Relaxed structures from a DFT study of Mo(PhEt)2 adsorbed on Mo(321) precovered with 7.8 O per nm²

They can include metastable forms and reference structures, such as a clean host or a free molecule. Learned potentials proposed many of the starting structures, and made any amorphous part.

A slab (C16H20Mo100O13), relaxed in rev-vdW-DF2 with the first 45 atoms held:
149
Lattice="13.6343 0 0 -5.9991 12.2436 0 0 0 27.5" pbc="T T F"
Mo 0 0 6
Mo 2.363 1.36 6
Mo 4.727 2.721 6
Mo 7.09 4.081 6
Mo 9.453 5.442 6
Mo -1.818 6.802 6
Mo 0.545 8.162 6
Mo 2.909 9.523 6
Mo 5.272 10.883 6
Mo 9.271 0.291 6.841
Mo 11.635 1.652 6.841
Mo 0.364 3.012 6.841
Mo 2.727 4.373 6.841
Mo 5.09 5.733 6.841
Mo 7.453 7.093 6.841
Mo -3.818 8.454 6.841
Mo -1.454 9.814 6.841
Mo 0.909 11.175 6.841
Mo 4.908 0.583 7.683
Mo 7.272 1.943 7.683
Mo 9.635 3.304 7.683
Mo -1.636 4.664 7.683
Mo 0.727 6.025 7.683
Mo 3.09 7.385 7.683
Mo 5.454 8.745 7.683
Mo 7.817 10.106 7.683
Mo -3.454 11.466 7.683
Mo 0.545 0.875 8.525
Mo 2.909 2.235 8.525
Mo 5.272 3.595 8.525
Mo 7.635 4.956 8.525
Mo 9.998 6.316 8.525
Mo -1.272 7.677 8.525
Mo 1.091 9.037 8.525
Mo 3.454 10.397 8.525
Mo 5.817 11.758 8.525
Mo 9.817 1.166 9.366
Mo 12.18 2.526 9.366
Mo 0.909 3.887 9.366
Mo 3.272 5.247 9.366
Mo 5.636 6.608 9.366
Mo 7.999 7.968 9.366
Mo -3.272 9.328 9.366
Mo -0.909 10.689 9.366
Mo 1.454 12.049 9.366
Mo 3.097 0.108 10.21
Mo 5.472 1.475 10.203
Mo 7.812 2.829 10.202
Mo 10.19 4.194 10.186
Mo -1.084 5.559 10.204
Mo 1.298 6.907 10.219
Mo 3.645 8.272 10.222
Mo 6.013 9.629 10.221
Mo -5.272 10.994 10.197
Mo 12.391 0.425 11.036
Mo 8.215 5.857 11.048
Mo -0.668 8.577 11.044
Mo 1.699 9.943 11.039
Mo 4.035 11.308 11.033
Mo 1.1 1.777 11.079
Mo 3.478 3.122 11.061
Mo 5.842 4.49 11.074
Mo -3.046 7.219 11.058
Mo 8.023 0.713 11.906
Mo 10.396 2.065 11.853
Mo -0.88 3.417 11.914
Mo 1.47 4.784 11.887
Mo 6.18 7.494 11.932
Mo 8.584 8.83 11.933
Mo -2.707 10.206 11.898
Mo -0.347 11.568 11.876
Mo 3.856 6.11 11.976
Mo 3.684 1.004 12.739
Mo 8.444 3.728 12.734
Mo 6.625 10.566 12.734
Mo -4.699 11.908 12.74
Mo 6.018 2.352 12.844
Mo 10.811 5.146 12.754
Mo -0.438 6.491 12.756
Mo 1.895 7.888 12.801
Mo 4.256 9.268 12.791
Mo 10.629 0.046 13.513
Mo 1.671 2.611 13.547
Mo 8.749 6.694 13.536
Mo -0.089 9.445 13.504
Mo 2.303 10.849 13.496
Mo 3.929 3.947 13.562
Mo 6.488 5.279 13.56
Mo -2.394 8.051 13.55
Mo 12.957 1.185 13.728
Mo 6.135 0.038 14.2
Mo 10.816 2.969 14.273
Mo -0.408 4.088 14.266
Mo 1.84 5.577 14.319
Mo -2.286 11.021 14.302
Mo 8.564 1.411 14.4
O 10.518 6.331 14.419
Mo 4.184 6.913 14.441
Mo 6.578 8.179 14.424
Mo -4.626 9.694 14.361
O 5.726 3.597 14.452
O 8.845 3.397 14.698
O 7.085 10.06 14.711
O -0.046 5.991 14.764
O 2.307 7.519 14.813
O 4.677 8.817 14.766
O -0.497 10.548 15.145
O 3.558 5.159 15.225
O 5.977 6.444 15.223
O 8.36 7.833 15.187
O -2.879 9.249 15.168
O 1.844 11.965 15.208
Mo 2.017 0.537 15.265
C 5.764 12.229 15.577
H 6.014 11.184 15.727
C 10.406 0.327 15.95
C 12.856 0.921 15.862
C 12.445 2.356 15.906
H 5.198 0.798 16.211
H 3.992 2.952 16.151
H -0.394 3.027 16.3
H 3.759 11.754 16.272
C 10.121 1.648 16.413
C 11.107 2.685 16.441
C 4.137 0.818 16.496
C 3.462 2.063 16.493
H -0.069 0.564 16.604
H 1.584 4.16 16.672
H 9.178 1.843 16.941
H -2.074 4.733 16.927
H -1.97 10.936 16.971
C -2.502 11.888 16.953
C 2.251 2.206 17.236
H 9.876 4.282 17.161
C 10.909 3.919 17.293
C -3.805 11.996 17.518
C 1.752 3.579 17.599
C 1.656 1.045 17.748
H -4.302 11.108 17.91
H 3.689 4.512 17.969
H 0.776 3.491 18.105
H 0.73 1.14 18.32
C 2.738 4.343 18.492
C 11.186 3.651 18.78
H 2.323 5.326 18.756
H -1.413 3.309 18.938
H 10.515 2.873 19.172
H 2.941 3.791 19.422
H 11.037 4.564 19.375

A slab (C16H20Mo100O13), relaxed in rev-vdW-DF2 with the first 45 atoms held:
149
Lattice="13.6343 0 0 -5.9991 12.2436 0 0 0 27.5" pbc="T T F"
Mo 0 0 6
Mo 2.363 1.36 6
Mo 4.727 2.721 6
Mo 7.09 4.081 6
Mo 9.453 5.442 6
Mo -1.818 6.802 6
Mo 0.545 8.162 6
Mo 2.909 9.523 6
Mo 5.272 10.883 6
Mo 9.271 0.291 6.841
Mo 11.635 1.652 6.841
Mo 0.364 3.012 6.841
Mo 2.727 4.373 6.841
Mo 5.09 5.733 6.841
Mo 7.453 7.093 6.841
Mo -3.818 8.454 6.841
Mo -1.454 9.814 6.841
Mo 0.909 11.175 6.841
Mo 4.908 0.583 7.683
Mo 7.272 1.943 7.683
Mo 9.635 3.304 7.683
Mo -1.636 4.664 7.683
Mo 0.727 6.025 7.683
Mo 3.09 7.385 7.683
Mo 5.454 8.745 7.683
Mo 7.817 10.106 7.683
Mo -3.454 11.466 7.683
Mo 0.545 0.875 8.525
Mo 2.909 2.235 8.525
Mo 5.272 3.595 8.525
Mo 7.635 4.956 8.525
Mo 9.998 6.316 8.525
Mo -1.272 7.677 8.525
Mo 1.091 9.037 8.525
Mo 3.454 10.397 8.525
Mo 5.817 11.758 8.525
Mo 9.817 1.166 9.366
Mo 12.18 2.526 9.366
Mo 0.909 3.887 9.366
Mo 3.272 5.247 9.366
Mo 5.636 6.608 9.366
Mo 7.999 7.968 9.366
Mo -3.272 9.328 9.366
Mo -0.909 10.689 9.366
Mo 1.454 12.049 9.366
Mo 3.086 0.105 10.213
Mo 5.46 1.464 10.199
Mo 7.814 2.825 10.225
Mo 10.183 4.195 10.201
Mo -1.09 5.545 10.198
Mo 1.297 6.893 10.211
Mo 3.648 8.272 10.205
Mo 6.006 9.627 10.221
Mo -5.274 11.003 10.195
Mo 12.386 0.428 11.03
Mo 4.015 11.309 11.04
Mo 1.106 1.787 11.079
Mo 3.483 3.114 11.06
Mo 5.858 4.466 11.078
Mo 8.22 5.836 11.074
Mo -3.051 7.213 11.069
Mo -0.695 8.58 11.063
Mo 1.682 9.936 11.068
Mo 8.012 0.714 11.904
Mo 10.402 2.08 11.87
Mo -0.899 3.424 11.873
Mo 1.464 4.794 11.898
Mo 3.875 6.106 11.93
Mo 6.201 7.465 11.903
Mo 8.562 8.845 11.903
Mo -2.718 10.217 11.894
Mo -0.351 11.58 11.868
Mo -0.421 6.496 12.734
Mo 6.613 10.572 12.711
Mo -4.721 11.874 12.732
Mo 3.682 0.996 12.756
Mo 6.031 2.369 12.834
Mo 8.476 3.726 12.788
Mo 10.836 5.146 12.788
Mo 1.959 7.826 12.765
Mo 4.316 9.212 12.774
Mo 1.663 2.642 13.537
Mo 8.766 6.714 13.55
Mo 4.628 12.217 13.478
Mo 3.948 3.966 13.572
Mo 6.481 5.328 13.634
Mo -2.492 8.094 13.613
Mo -0.111 9.381 13.576
Mo 2.321 10.722 13.576
Mo 12.991 1.259 13.662
Mo 0.136 12.225 14.193
Mo 10.92 2.867 14.325
Mo -0.393 4.189 14.317
Mo 4.301 6.827 14.349
Mo 6.634 8.273 14.325
Mo -4.62 9.648 14.277
Mo -2.288 11.026 14.31
Mo 8.521 1.348 14.351
Mo 1.877 5.589 14.372
O -0.735 7.637 14.433
O 1.686 9.008 14.445
O 5.741 3.591 14.453
O 10.481 6.294 14.456
O 8.94 3.257 14.73
O 4.716 8.728 14.759
O 3.621 5.194 15.238
O 8.35 7.949 15.189
O -0.52 10.603 15.203
O 1.856 11.965 15.234
Mo 1.923 0.557 15.315
O 6.088 6.467 15.277
O -2.9 9.301 15.252
H 6.436 10.822 15.395
C 6.043 11.847 15.386
C 13.058 0.636 15.705
O 0.51 5.261 15.664
C 4.688 12.019 15.812
C 12.514 2.001 15.975
H 5.106 0.983 16.127
H 4.087 11.141 16.055
C 10.256 1.069 16.265
H 3.758 3.046 16.27
H 0.131 0.219 16.448
C 11.15 2.169 16.448
H -0.391 2.705 16.401
C 4.069 0.909 16.482
C 3.311 2.099 16.572
H 9.283 1.136 16.771
H -1.864 11.005 16.87
C -2.472 11.911 16.882
H 1.462 4.147 17.115
H 11.407 4.192 17.137
H 9.753 3.588 17.254
C 2.123 2.111 17.369
C 10.808 3.3 17.394
C -3.767 11.889 17.477
C 1.617 0.88 17.807
H -4.188 10.942 17.817
C 1.594 3.406 17.915
H 0.688 0.874 18.385
H 0.603 3.237 18.365
H 3.529 4.209 18.539
C 11.051 2.916 18.862
H 12.103 2.641 19.032
C 2.546 3.981 18.977
H 10.429 2.056 19.152
H 2.135 4.915 19.384
H 10.808 3.756 19.529
H 2.695 3.275 19.808

A slab (C16H20Mo100O13), relaxed in rev-vdW-DF2 with the first 45 atoms held:
149
Lattice="13.6343 0 0 -5.9991 12.2436 0 0 0 27.5" pbc="T T F"
Mo 0 0 6
Mo 2.363 1.36 6
Mo 4.727 2.721 6
Mo 7.09 4.081 6
Mo 9.453 5.442 6
Mo -1.818 6.802 6
Mo 0.545 8.162 6
Mo 2.909 9.523 6
Mo 5.272 10.883 6
Mo 9.271 0.291 6.841
Mo 11.635 1.652 6.841
Mo 0.364 3.012 6.841
Mo 2.727 4.373 6.841
Mo 5.09 5.733 6.841
Mo 7.453 7.093 6.841
Mo -3.818 8.454 6.841
Mo -1.454 9.814 6.841
Mo 0.909 11.175 6.841
Mo 4.908 0.583 7.683
Mo 7.272 1.943 7.683
Mo 9.635 3.304 7.683
Mo -1.636 4.664 7.683
Mo 0.727 6.025 7.683
Mo 3.09 7.385 7.683
Mo 5.454 8.745 7.683
Mo 7.817 10.106 7.683
Mo -3.454 11.466 7.683
Mo 0.545 0.875 8.525
Mo 2.909 2.235 8.525
Mo 5.272 3.595 8.525
Mo 7.635 4.956 8.525
Mo 9.998 6.316 8.525
Mo -1.272 7.677 8.525
Mo 1.091 9.037 8.525
Mo 3.454 10.397 8.525
Mo 5.817 11.758 8.525
Mo 9.817 1.166 9.366
Mo 12.18 2.526 9.366
Mo 0.909 3.887 9.366
Mo 3.272 5.247 9.366
Mo 5.636 6.608 9.366
Mo 7.999 7.968 9.366
Mo -3.272 9.328 9.366
Mo -0.909 10.689 9.366
Mo 1.454 12.049 9.366
Mo 3.091 0.11 10.21
Mo 5.467 1.471 10.196
Mo 7.814 2.815 10.207
Mo 10.193 4.193 10.184
Mo -1.085 5.561 10.207
Mo 1.294 6.9 10.209
Mo 3.65 8.274 10.215
Mo 6.018 9.627 10.226
Mo -5.28 10.998 10.203
Mo 12.385 0.423 11.038
Mo -0.681 8.574 11.047
Mo 1.101 1.786 11.082
Mo 3.482 3.123 11.059
Mo 5.854 4.478 11.068
Mo 8.22 5.848 11.054
Mo -3.049 7.224 11.062
Mo 1.694 9.937 11.062
Mo 4.026 11.299 11.056
Mo 8.02 0.715 11.904
Mo 10.396 2.062 11.855
Mo -0.882 3.42 11.913
Mo 1.477 4.799 11.887
Mo 3.87 6.116 11.927
Mo 6.203 7.481 11.928
Mo 8.587 8.838 11.935
Mo -2.723 10.223 11.893
Mo -0.342 11.569 11.872
Mo 3.689 1.012 12.74
Mo 8.461 3.732 12.727
Mo -4.713 11.928 12.742
Mo 6.026 2.359 12.831
Mo 10.814 5.153 12.76
Mo -0.444 6.489 12.756
Mo 1.917 7.869 12.776
Mo 4.307 9.213 12.79
Mo 6.617 10.566 12.754
Mo 10.614 0.026 13.521
Mo 1.673 2.646 13.54
Mo 8.768 6.7 13.549
Mo -0.143 9.437 13.521
Mo 3.948 3.964 13.551
Mo 6.496 5.282 13.604
Mo -2.402 8.076 13.563
Mo 2.325 10.77 13.59
Mo 12.948 1.206 13.718
Mo 6.145 0.029 14.193
Mo 10.829 2.97 14.274
Mo -0.411 4.1 14.265
Mo 1.869 5.669 14.3
Mo 4.304 6.824 14.313
Mo -2.294 11.049 14.3
Mo 8.545 1.386 14.395
O -3.099 6.325 14.428
O 1.62 9.053 14.436
Mo -4.625 9.711 14.364
O 5.727 3.581 14.458
Mo 6.624 8.159 14.459
O 8.845 3.365 14.686
O 7.085 10.057 14.726
O 0.015 6.011 14.798
O 4.699 8.723 14.766
O 3.571 5.203 15.198
O 8.415 7.849 15.206
O -2.882 9.276 15.177
O -0.542 10.615 15.176
Mo 2.014 0.577 15.264
O 6.087 6.433 15.293
O 1.831 11.989 15.253
C 5.77 12.226 15.582
H 6.023 11.181 15.735
C 12.864 0.92 15.851
C 12.454 2.352 15.911
C 10.416 0.325 15.959
H 4.019 2.982 16.138
H 5.19 0.812 16.227
H -0.383 3.024 16.299
H 3.768 11.756 16.288
C 10.133 1.648 16.417
C 11.119 2.68 16.446
C 4.132 0.854 16.514
C 3.475 2.106 16.49
H -0.047 0.552 16.576
H 1.628 4.239 16.621
H 9.185 1.847 16.934
H -2.066 4.735 16.912
H -2.006 10.979 17.006
C -2.525 11.938 16.978
H 9.884 4.286 17.146
C 2.252 2.275 17.209
C 10.917 3.924 17.284
C -3.83 12.071 17.528
C 1.766 3.658 17.553
C 1.64 1.129 17.731
H -4.344 11.195 17.924
H 0.78 3.59 18.039
H 3.712 4.556 17.963
H 0.705 1.242 18.285
C 2.745 4.409 18.464
H 2.344 5.4 18.716
C 11.189 3.671 18.774
H -1.411 3.329 18.937
H 10.516 2.897 19.172
H 2.916 3.857 19.4
H 11.04 4.589 19.359

A slab (C16H20Mo100O13), relaxed in rev-vdW-DF2 with the first 45 atoms held:
149
Lattice="13.6343 0 0 -5.9991 12.2436 0 0 0 27.5" pbc="T T F"
Mo 0 0 6
Mo 2.363 1.36 6
Mo 4.727 2.721 6
Mo 7.09 4.081 6
Mo 9.453 5.442 6
Mo -1.818 6.802 6
Mo 0.545 8.162 6
Mo 2.909 9.523 6
Mo 5.272 10.883 6
Mo 9.271 0.291 6.841
Mo 11.635 1.652 6.841
Mo 0.364 3.012 6.841
Mo 2.727 4.373 6.841
Mo 5.09 5.733 6.841
Mo 7.453 7.093 6.841
Mo -3.818 8.454 6.841
Mo -1.454 9.814 6.841
Mo 0.909 11.175 6.841
Mo 4.908 0.583 7.683
Mo 7.272 1.943 7.683
Mo 9.635 3.304 7.683
Mo -1.636 4.664 7.683
Mo 0.727 6.025 7.683
Mo 3.09 7.385 7.683
Mo 5.454 8.745 7.683
Mo 7.817 10.106 7.683
Mo -3.454 11.466 7.683
Mo 0.545 0.875 8.525
Mo 2.909 2.235 8.525
Mo 5.272 3.595 8.525
Mo 7.635 4.956 8.525
Mo 9.998 6.316 8.525
Mo -1.272 7.677 8.525
Mo 1.091 9.037 8.525
Mo 3.454 10.397 8.525
Mo 5.817 11.758 8.525
Mo 9.817 1.166 9.366
Mo 12.18 2.526 9.366
Mo 0.909 3.887 9.366
Mo 3.272 5.247 9.366
Mo 5.636 6.608 9.366
Mo 7.999 7.968 9.366
Mo -3.272 9.328 9.366
Mo -0.909 10.689 9.366
Mo 1.454 12.049 9.366
Mo 3.086 0.106 10.221
Mo 5.453 1.479 10.202
Mo 7.806 2.825 10.204
Mo 10.182 4.194 10.197
Mo -1.093 5.56 10.204
Mo 1.288 6.893 10.213
Mo 3.643 8.266 10.221
Mo 6.006 9.631 10.208
Mo -5.261 10.998 10.187
Mo 12.389 0.433 11.019
Mo 3.462 3.126 11.047
Mo 4.01 11.286 11.038
Mo 1.097 1.784 11.076
Mo 5.827 4.474 11.052
Mo 8.223 5.856 11.053
Mo -3.043 7.23 11.052
Mo -0.683 8.569 11.056
Mo 1.692 9.93 11.07
Mo 7.999 0.694 11.909
Mo 10.369 2.047 11.862
Mo -0.909 3.418 11.913
Mo 1.454 4.794 11.88
Mo 6.186 7.458 11.892
Mo -2.719 10.227 11.896
Mo -0.354 11.565 11.903
Mo 3.834 6.11 11.96
Mo 8.561 8.848 11.951
Mo 6.576 10.536 12.615
Mo 8.405 3.746 12.734
Mo 3.641 1.025 12.755
Mo 6 2.358 12.794
Mo 10.797 5.138 12.761
Mo -0.458 6.466 12.775
Mo 1.902 7.847 12.782
Mo 4.364 9.157 12.836
Mo -4.737 11.876 12.763
Mo 3.94 4.018 13.524
Mo 6.406 5.319 13.539
Mo 8.731 6.77 13.496
Mo -0.149 9.395 13.511
Mo 4.647 12.196 13.473
Mo 1.662 2.692 13.555
Mo -2.483 8.085 13.556
Mo 2.322 10.776 13.594
Mo 12.979 1.171 13.677
Mo 6.107 0.007 14.285
Mo 10.794 2.87 14.288
Mo -0.461 4.082 14.267
Mo -2.324 11.089 14.311
Mo 8.479 1.434 14.387
Mo 1.829 5.72 14.436
O 10.456 6.345 14.424
Mo 6.693 8.244 14.449
O 1.618 9.039 14.427
Mo -4.724 9.753 14.442
Mo 4.318 6.837 14.479
O 8.844 3.389 14.684
O 6.504 1.903 14.76
O -0.098 5.97 14.802
O 4.647 8.738 14.833
O 4.999 4.997 14.962
O 7.37 6.429 14.956
O -2.964 9.3 15.159
O -0.557 10.581 15.153
Mo 1.92 0.661 15.329
O 1.877 11.945 15.258
C 5.938 12.043 15.482
H 6.271 11.014 15.592
O 7.462 9.594 15.66
C 10.576 0.054 15.838
C 12.986 0.803 15.768
O 2.904 6.381 15.795
C 12.486 2.217 15.882
H 3.953 11.458 16.149
C 10.188 1.386 16.246
H 3.976 2.977 16.158
H 5.107 0.791 16.304
H -0.389 2.912 16.301
C 11.133 2.449 16.415
C 3.41 2.114 16.517
H 0.014 0.427 16.558
C 4.049 0.85 16.569
H 1.614 4.286 16.646
H 9.234 1.509 16.78
H -2.169 4.481 17.039
C -2.638 11.95 17.024
H -2.142 10.978 17.054
C 2.195 2.318 17.248
H 9.807 3.918 17.236
C 10.86 3.608 17.345
C 1.735 3.709 17.582
C -3.94 12.112 17.567
C 1.563 1.187 17.774
H -4.489 11.248 17.941
H 3.699 4.57 17.983
H 0.745 3.666 18.065
H 0.623 1.32 18.316
C 2.728 4.451 18.484
H 2.352 5.458 18.71
C 11.155 3.253 18.81
H -1.426 2.962 18.945
H 10.531 2.411 19.145
H 2.883 3.911 19.43
H 10.955 4.111 19.468
